First-principles data

| Compound | Space group | System | Method | Remark | Result |
|---|---|---|---|---|---|
| MnCl2(10-14) | - | reaction Mn(SCH3)* + Cl* → Mn vacancy + MnCl(SCH3)(g) at a top Mn atom (originally bonded to 5 Cl), 1.58 nm² cell | ωB97M-V//r²SCAN+rVV10 | not checked against measurements | energy change on desorption of the etch product 3.45 eV |
| 4H-SiC | P63mc | Y on Si's site, 4H polytype, quasi-cubic (k) Si site, neutral, 1 unpaired electron, averaged over directions | HSE06 (partly with r²SCAN force constants) + T-matrix and Boltzmann transport | the same calculation in r2SCAN missed its lab check; leaves out scattering by the defect's spin or reorientation; rough, as it's largely extrapolated to long waves; rough, as its electronic state depends on the k-points | lattice thermal conductivity at 300 K for a defect concentration of 1 × 10²¹ cm⁻³ 46.0 W/mK |
| aqueous conversion of [RuO(C3H2O4)(H2O)3] (octahedral, triplet, ligand bound by 2 carboxyl O) to [Ru(C3H2O4)(OH)2(H2O)] (trigonal bipyramidal, singlet, ligand bound by 2 carboxyl O) | - | balanced by liquid water; ligand, in any protonation state: malonate | r²SCAN-D4/SMD//B3LYP-D4 with no outer waters | not checked against measurements | standard Gibbs energy change at 25 °C 26.5 kJ/mol |
| Si3N4 on the polar faces of Al0.25Ga0.75N | - | Si atom (bonded to 4 N at 1.74 to 1.91 Å; 4.1 Å from the defect's centre; 2.2 Å into the amorphous Si3N4 from the interface at the metal face (0001) of Al0.25Ga0.75N) at a Ga dangling bond (backed by three N) (charge +1; 1.1 Å into the Al0.25Ga0.75N from the interface at the metal face (0001) of Al0.25Ga0.75N) in a stack | r²SCAN ΔSCF on HSE06 geometries | atoms' shifts narrowly missed their lab check; one small model of the interface; the frozen core made Si's shifts 12% too large in test molecules | Si 2p core-level shift relative to the same atom in the defect-free structure 0.34 eV |
| titanium silicon carbide | P63/mmc | migration of the gold interstitial | PBEsol on r²SCAN geometries | not checked against measurements | in-plane migration barrier, (001) plane 0.10 eV; upper bound on the migration barrier for three-dimensional diffusion 10.17 eV; dissolution energy of Au at the rate-limiting saddle point (reference: bulk gold) 1.50 eV |
| hydrolysis of the Ge-Ge bond in Ge(GeH3)(OH)2-GeH3 (a cluster model of germanium) in aqueous solution | - | 1 further explicit water, in pure water, an alternative to the lowest path found, direct path with no adduct | r²SCAN-D4/SMD//B3LYP-D4 | this method missed its lab check; ωB97M-V's barriers for Ge and SiGe are far above those from measured etch rates | Gibbs energy of activation at 25 °C taken as the largest increase from the reactants or any preceding minimum 151.2 kJ/mol |
| clean Si(111)-2×2 with adatoms | - | band of the bend of SiH bonded to four Si (2 modes per cell) at the reacting site after the step SnH4(g) → SnH3* + H* (at an adatom and the nearest rest atom (bare Si and bare Si)), simulation cell of 1.5 nm² | r²SCAN+rVV10 | not checked against measurements; the product may have lower forms | IR intensity per cell with the field normal to the surface 0.0 km/mol |
| α-quartz silica | - | Re_Si, charge +2, spin 1/2, about C2 symmetry, nucleus: O with 2 Si at 1.58 to 1.63 Å, 4.08 Å from the atom with the most spin, mean of 2 alike | HSE | - | a_iso(¹⁷O) -0.74 MHz; A_dip(¹⁷O) (A∥ = A_iso + 2A_dip) -0.72 MHz; ¹⁷O quadrupolar coupling constant C_Q -5.59 MHz; nuclear quadrupole coupling asymmetry η 0.16; net spin within the atom's Voronoi cell 0.003 electrons; l = 1 component of the spin population in the atom's PAW sphere 0.002 electrons |
| Si(001)–HfO2 interface | - | O atom (bonded to 1 Si at 1.59 Å and 1 Hf at 2.08 Å with an angle of 143°; 3.4 Å from the defect's centre; 1.0 Å into the amorphous HfO2 from the interface) at a Si dangling bond (backed by two Si and one O) with P in place of the Si (charge -2; 0.4 Å into the Si from the interface) in a stack | HSE06 ΔSCF | atoms' shifts narrowly missed their lab check; one small model of the interface; includes a wider rearrangement of the stack | O 1s core-level shift relative to the same atom in the defect-free structure -1.95 eV |
| free-standing ZrO2 slab (parent phase: antipolar orthorhombic Pbca, orientation: (211), cation layers: 5) | - | Miller indices referred to a 10.1 × 5.3 × 5.1 Å cell, under -3% biaxial strain, clean surfaces | one-shot HSE06 on r²SCAN+rVV10 orbitals and geometries | this method missed its lab check; the k-mesh can miss a band edge | bulk-referenced ionization potential (average of the two surfaces) 7.77 eV |
| MoF6 on Si-precovered Mo(321) (5.4 Si/nm²) | - | A = 1.11 nm² | optB88-vdW//rev-vdW-DF2 | the same calculation in rev-vdW-DF2 missed its lab check on clean surfaces | adsorbate binding energy (negative = attractive) -2.24 eV |
| one additional O atom incorporated in an amorphous Ti47N33O20 matrix | - | neglecting quantum-mechanical tunneling, mean for the set of cells | r²SCAN + harmonic transition-state theory | not checked against measurements; the glass itself settled at a site, which makes this unsure; a cell of the glass isn't fully settled; the settled glass's own saddles weren't calculated, which makes the barrier unsure; a most stable site has a host atom moved to another place, and a lower one may have been missed; one hop may have a higher saddle; an unconverged hop may be higher; mostly host atoms move at a saddle, so the prefactor is poor; exchange with the host's own atoms wasn't searched, and may be easier; for H in metallic glasses such barriers are mostly above the measured ones; a learned potential made the glass; may be off by several orders of magnitude | base-10 logarithm of the diffusivity in m²/s at 25 °C -53.4; base-10 logarithm of the diffusivity in m²/s at 100 °C -44.0; base-10 logarithm of the diffusivity in m²/s at 400 °C -27.3 |
| Br diffusion within the Σ5 symmetric tilt grain boundary with (310) boundary plane and [001] tilt axis in fcc Rh | - | - | GGA-PBEsol | the same calculation in r2SCAN missed its lab check | E_seg relative to the most stable bulk Rh site (negative = bound) -1.45 eV |
| SiMe3(NHSiMe3) adsorbed on bare hexagonal La2O3(0001) | - | coverage 0.83 per nm², intact | HSE06-D3//r²SCAN+rVV10 | not checked against measurements | electronic adsorption energy ΔE_ads, exothermic negative -1.22 eV |
| alpha-aluminum oxide | - | nearest-neighbor Y_Al–H_i pair, ground-state structure at each charge state q | HSE | not checked against measurements | minimum principal component of the elastic dipole tensor, charge state +1, Fermi level at the valence band maximum (positive for expansion) 22.7 eV; elastic dipole tensor, middle principal component, q = +1, E_F at VBM, positive if the defect expands the lattice 24.9 eV; largest elastic dipole eigenvalue at charge +1, Fermi energy at the valence-band maximum (positive if the lattice expands) 29.7 eV |
| tetragonal polymorph of HfO2 (P42/nmc) with 12.5% of its cations replaced by La, one cation plane normal to the polar phase's b axis being filled before the adjacent one is started, and 3.12% of its O sites left vacant to balance the charge | - | supercell of Hf28La4O62, σ_ij = 0 for all components | HSE | the same calculation in r2SCAN+rVV10 missed its lab check; the tetragonal cell is distorted, and is tetragonal only on average | ε_r^S (static, mean) 29.8; smallest principal value of ε_r^S (static) 27.1; intermediate principal static κ at fixed strain 30.3; largest principal static dielectric constant at fixed strain 32.1 |